Simulation summary

At the optB88-vdW level, the (110) surface plane of Pd₄SiP in No. 141 (6.0 Å film) (remark: doubtful) shows a N(E) within ~0.2 eV of E_F of 0.498 states/eV per atom.
At the r²SCAN level, Se substituting for Br in Ba2H3Br in P-3m1 (1 in 9) (remark: doubtful: the k-mesh, or the interpolation on it, may be too coarse) shows a total spin moment m_s of the cell of 0.500 μB and a maximum local spin moment of 0.060 μB.
At the HSE level, the (100) surface plane of CaMgSi₂P₄ in No. 82 (6.3 Å film) shows an electron affinity (EA) of 5.44 eV.
At the HSE level, the (100) surface plane of BaSr₄Ca₈ in No. 12 (6.3 Å film) shows a work function of 2.69 eV.